DFT results

- CrNi8 (I4/mmm), Zn substituting for Ni (next to 1 Cr and 11 Ni), 1 in 24: r2SCAN meta-GGA (remark: doubtful) total spin magnetic moment of the cell 20.86 μ_B
- Cs4Ti3S14 (C2/c), Nb substituting for Ti (8-fold site), 1 in 6: r2SCAN meta-GGA total spin magnetic moment of the cell 1 μ_B, maximum atom-resolved spin moment 0.548 μ_B
- orthorhombic Mg<sub>2</sub>GeSiN<sub>4</sub> (Pmn2<sub>1</sub>), Fe<sub>Si</sub> center, 1 in 4: r2SCAN meta-GGA total spin magnetic moment of the cell 4 μ_B, maximum atom-resolved spin moment 3.046 μ_B
- monoclinic Zn<sub>2</sub>Sn<sub>2</sub>NAs<sub>3</sub> (C2), Ge<sub>As</sub> center (site 1 of 2), 1 in 12: DFT (PBEsol) (remark: doubtful: the moment doesn't fit the electron count, so bands are partly filled on this k-mesh) total spin magnetic moment of the cell 0.853 μ_B, maximum atom-resolved spin moment 0.163 μ_B
- monoclinic Sr<sub>2</sub>ZrPbO<sub>6</sub> (P2<sub>1</sub>/c), La<sub>Zr</sub> center, 1 in 4: DFT (PBEsol) total spin magnetic moment of the cell 1 μ_B, maximum atom-resolved spin moment 0.099 μ_B
- orthorhombic BaO<sub>3</sub> (Aea2), P<sub>O</sub> center (5-fold site), 8.33% P: DFT (PBEsol) total spin magnetic moment of the cell 1 μ_B, maximum atom-resolved spin moment 0.111 μ_B
- orthorhombic Ga<sub>3</sub>AlPAs<sub>3</sub> (Pmm2), Ga<sub>P</sub>[0] center, 32-atom cell: WC (remark: doubtful) total spin magnetic moment of the cell 0.252 μ_B, maximum atom-resolved spin moment 0.030 μ_B
- trigonal In<sub>5</sub>AlAs<sub>6</sub> (P31m), V<sub>In</sub>[0] center (site 1 of 2), 36-atom cell: BLYP (remark: doubtful) total spin magnetic moment of the cell 0.000 μ_B, maximum atom-resolved spin moment 0.000 μ_B
- cubic HfVF<sub>6</sub> (Fm-3m), Ti<sub>V</sub> center, 1 in 4: DFT (PBEsol) total spin magnetic moment of the cell 11 μ_B, maximum atom-resolved spin moment 2.320 μ_B
- rhombohedral La<sub>3</sub>BiO<sub>6</sub> (R-3), Sr<sub>La</sub> center, 1 in 12: DFT (PBEsol) total spin magnetic moment of the cell 1 μ_B, maximum atom-resolved spin moment 0.123 μ_B
- tetragonal Mg<sub>2</sub>CdHgSe<sub>4</sub> (I-42m), Bi<sub>Se</sub> center, 1 in 16: HSE06 hybrid DFT (remark: doubtful) total spin magnetic moment of the cell 1 μ_B, maximum atom-resolved spin moment 0.334 μ_B
- InAs, Nb<sub>In</sub> center, 25% Nb: r2SCAN meta-GGA total spin magnetic moment of the cell 1.938 μ_B, maximum atom-resolved spin moment 1.283 μ_B